gaseous SrH2 was studied in PBE0-D3(BJ), where its interatomic distance between the central strontium atom and the hydrogen atom of the ligand equals 2.156 angstrom, its intrinsic atomic orbital charge on the central Sr equals 1.49 e and its Bader partial charge on the Sr centre equals 1.51 e. gaseous SrH⁺ (singlet, cation of: strontium monohydride) was studied in ωB97X-D3(BJ), where its interatomic distance d(Sr-H) equals 2.028 angstrom.